Simulation summary

| Crystal | Space group | System | Method | Remark | Result | experiment |
|---|---|---|---|---|---|---|
| silver selenide | Fm-3m | - | PBEsol | - | E_form 0.01 eV/atom | Ag2Se (P212121): formation enthalpy = -9 kcal/mol (298 K) |
| Sn4S4SeTe3 | Cm | - | r2SCAN | - | DOS near EF (about ±0.4 eV) 0.163 states/eV per atom | - |
| ordered WS0.5Se1.5 | P3m1 | - | r2SCAN+rVV10 | - | hole effective mass (harmonic mean over directions) 0.722 m₀ | - |
| GaAlBiSb | P3m1 | 1/1 superlattice | revPBE+D3(BJ) | - | theoretical band gap 0.00 eV | - |
| ZrSSe | - | free-standing 2D crystal, 2L, θ = 180°, Se atop Zr | r2SCAN | doubtful | ionization potential (IP) 6.00 eV | - |
| MgZnSi2O6 | P2/m | 2 + 2 superlattice | PBE | doubtful | hole effective mass (harmonic mean over directions) 1.819 m₀ | - |
| AlGaP2 | P3m1 | 3 + 3 superlattice | PBE | - | ρ_calc 3.157 g/cm3; mean NN distance 2.381 Å; unit-cell parameter a 3.883 Å; unit cell dimension c 19.17 Å; average distance d_avg from Al to the 4 nearest atoms 2.383 Å; average distance d_avg from Ga to the 4 nearest atoms 2.385 Å | - |
| VS2 | - | sheet, two layers, turned 180°, S over V | PBEsol | - | DOS near EF (about ±0.2 eV) 0.638 states/eV per atom; spin polarization ratio near the Fermi energy -15.92 %; largest single-site spin moment (m_max) 0.565 μB | - |
| ZrSnS2SeTe | P3m1 | 1 + 1 superlattice | optB88-vdW | - | DOS near EF (about ±0.4 eV) 0.151 states/eV per atom | - |
| indium monoselenide | - | free-standing 2D crystal, two monolayers in the same orientation, selenium above selenium | PBE+D3 | - | CBM depth below vacuum 4.55 eV | - |
| CdZnSSe | P3m1 | - | MACE-MPA-0 (machine-learned potential) | - | E_form -0.69 eV/atom | - |
| MnFeNi2Ge2 | P-6m2 | 2/2 superlattice | PBE | - | ρ_calc 8.294 g/cm3; mean NN distance 2.426 Å; unit-cell parameter a 4.077 Å; unit cell dimension c 10.39 Å; average distance d_avg from Fe to the 14 nearest atoms 2.665 Å; average distance d_avg from Mn to the 14 nearest atoms 2.685 Å | - |
| AgNi2In | P4/mmm | - | r2SCAN | - | average volume per atom 14.3 Å3/atom | - |
| B4N2AsP | R3m | 1/1 superlattice | PBE | - | average volume per atom 9.4 Å3/atom | - |
| As2FeGaO6 | R3m | - | PBE | not the ground state; doubtful | conduction-band effective mass 2.21 m₀ | - |
| AlInGa2As4 | P-4m2 | 2/2 superlattice | PBEsol | - | average volume per atom 24.1 Å3/atom | - |
| silver tantalate | R-3c | - | LAK | - | hole effective mass (harmonic mean over directions) 1.856 m₀ | - |
| indium monotelluride | - | free-standing 2D crystal, 180°-twisted bilayer, Te-on-Te stacking | PBE+D3(BJ) | - | CBM depth below vacuum 3.95 eV | - |
| molybdenum disulfide | - | free-standing 2D crystal | rev-vdW-DF2 | doubtful: it includes the strain energy of another functional's geometry | E_form -0.97 eV/atom | - |
| MgCdSi2P4 | I-4 | - | PBEsol | - | average volume per atom 20.8 Å3/atom | - |
| YFeNi3Pt | P-6m2 | - | MACE-MPA-0 (machine-learned potential) | - | E_form -0.36 eV/atom | - |
| Heusler Co2MnTi | Fm-3m | - | PW91 | - | magnetization M 1.23 μB per atom | - |
| BNbO4 | I41/amd | - | PBEsol | - | ρ_calc 5.255 g/cm3; mean NN distance 1.564 Å; unit-cell parameter a 6.225 Å; unit cell dimension c 5.471 Å; average distance d_avg from Nb to the 8 nearest atoms 2.068 Å | density = 5.27 g/cm³ (zircon type, X-ray density), a = 6.214, c = 5.476 Å (zircon type) |
| SnBiSbTe4 | - | free-standing 2D crystal, bilayer, parallel stacking, Te above subsurface Te | PW91 | - | CBM depth below vacuum 4.40 eV | - |